Calculations on the Mn-doped Σ5 (001) twist grain boundary of bcc Mo (solute in place of Mo, solute density per area 2.01 nm⁻²) with LDA (remark: the functionals differ on the solute's moment) yield a μ(Mn solute) of 0.00 μ_B.